Computed values

Task: estimate the RPBE on r2SCAN geometries result for Mg migration by the vacancy mechanism in NbSi2 [P6222] (on Si's site, paired with a vacancy of Si) (remark: the same calculation in r2SCAN missed its lab check).
Answer: activation energy of diffusion at a fixed vacancy concentration 0.74 eV